[r2SCAN] Rb3Ti8O8N4 in P21/m: magnetization M = 0.0 μB per atom
[r2SCAN+rVV10] BaS4Se3 in P3, trigonal: volumetric mass density = 3.77 g/cc, energy relative to competing phases = 62 meV atom⁻¹, cohesive energy Ec = 3.43 eV per atom
[r2SCAN+D4] TiNbTe4 (titanium niobium telluride) in C2/m, monoclinic: bulk modulus B = 30 GPa
[the study of doping limits (r2SCAN, against HSE06's band edges)] NiAs-type BaO in P63/mmc: p-type doping limit relative to the valence band maximum = 0.21 eV, n-type doping limit below the conduction band minimum = -0.38 eV
[PBEsol] BaCoGa6 in P4/mmm, (210) surface, no spin: work function Φ = 3.6 eV
[r2SCAN+rVV10] CsLiUSe3 (cesium lithium uranium selenide) in Cmcm, orthorhombic: cell volume per atom = 30 Å³/atom
[r2SCAN] ScTi5N3 in C2/m, (100) surface: work function Φ = 3.5 eV
[r2SCAN] AuBe5-type HfNi5: volumetric mass density = 10.81 g/cc, energy relative to competing phases = 19 meV atom⁻¹, cohesive energy Ec = 5.25 eV per atom, DOS at EF = 0.71 per eV per atom
[BEEF-vdW] K3BiO3 (potassium bismuth oxide) in I-43m, cubic: ΔEf = -1.4 eV per atom
[r2SCAN] LiAlC (lithium aluminum carbide) in R-3m, rhombohedral: calculated minimum direct band gap = 2.13 eV
[r2SCAN] Ru3Sb (ruthenium antimonide) in P6_3/mmc, hexagonal: ΔEf = 0.2 eV per atom
[r2SCAN+rVV10] AtCs in Pm-3m, cubic: magnetization M = 0.0 μB per atom
[r2SCAN+rVV10] Rh2InP2 (rhodium indium phosphide) in I4/mmm, tetragonal: ΔEf = -0.4 eV per atom
[r2SCAN] KNi2Ga4 in P4/mmm (remark: the magnetic order is undecided): largest site-resolved magnetic moment = 0.42 Bohr magnetons, magnetization = 0.07 T, modulus of the electron spin polarization P(EF) = 18 %, energy gain of the FM state over the most stable alternative spin configuration = 0.0 meV per magnetic atom
[r2SCAN] Hf-Pd-Pt compound HfPd2Pt6 in P-31m, trigonal: magnetization M = 0.0 μB per atom
[r2SCAN] NaSr3Mn4O12 (sodium strontium manganese oxide) in P-3m1, trigonal, (11-20) surface plane: surface energy = 0.9 J m⁻²
[r2SCAN] Rh2HfSn in I4/mmm, (112) surface: surface energy = 1.4 J m⁻²
[r2SCAN] Na6CrO4(O2)2 in P21/m: ΔEf = -1.6 eV per atom
[r2SCAN] V-Co compound VCo2 in P4_2/mnm, tetragonal: shear modulus of elasticity = 93 GPa, Young's modulus (Y) = 242 GPa
[r2SCAN+rVV10, against HSE06's band edges] Sr3PbSe4 (strontium lead selenide) in I-43m, cubic, As substitutional on Se (As_Se): dopant acceptor level above the VBM = 0.77 eV, deepest defect transition level, from the nearer of the VBM and CBM = 0.77 eV
[r2SCAN] TiSn2O6 in Pbcn, (310) surface: surface energy = 1.4 J m⁻²
[the study of doping limits (r2SCAN, against HSE06's band edges)] In3GaO6 (indium gallium oxide) in Cm, monoclinic: n-type doping limit below the conduction band minimum = -1.79 eV
[PBEsol] BrGe5Y3 in Pmmn, orthorhombic: cell volume per atom = 21 Å³/atom
[r2SCAN] LiPtAl2 in Fm-3m: shear modulus of elasticity = 69 GPa, Young's modulus (Y) = 177 GPa